DFT results

1. VRh2Ga in P4/mmm, No. 123: r²SCAN cell length a 2.805 Å, length of lattice vector c 6.849 Å
2. HfZr4TiN6 in P3m1, No. 156, N-site O (O_N) (site 1 of 6), sublattice concentration 1/18: r²SCAN cell length a 3.205 Å, length of lattice vector c 15.67 Å, average distance from the dopant site to its 6 nearest neighbors 2.356 Å, relative change in volume per atom 0.392 %
3. TiCuAl6 in Cmmm, neutral Cu-on-Ti antisite, 32-atom cell: r²SCAN DOS near E_F (about ±0.4 eV) 0.367 states/eV per atom
4. RhBiS in P213, No. 198, Rh-site Ni (Ni_Rh), x_Ni = 12.5%: r²SCAN cell length a 6.174 Å, average distance from the dopant site to its 6 nearest neighbors 2.531 Å, relative change in volume per atom -0.541 %
5. IrCo2NiGa4 in R-3m, No. 166, (10-10) face, thickness t = 5.9 Å: r²SCAN+rVV10 magnetic moment 0.37 μ_B/atom
6. K2PbZrTe4 in P2/m, No. 10: rVV10 calculated widest band gap in the vicinity of the Fermi level 0.260 eV, calculated HOMO-LUMO energy gap ΔE_HL 0.260 eV
7. Sr2CuO3 in Immm, Rh substituting for Sr, 1 in 10: PBEsol DOS near E_F (about ±0.4 eV) 0.274 states/eV per atom, spin polarisation in the vicinity of the Fermi level -3.49 %, net spin magnetization integrated over the cell 0.111 μB, maximum site-projected spin moment 0.079 μB
8. Cd7STe6 in R3m, neutral Cd vacancy (site 5 of 7), 42-atom cell, from the pure elements: TM (remark: doubtful: it includes the strain energy of another functional's geometry) defect formation energy 2.66 eV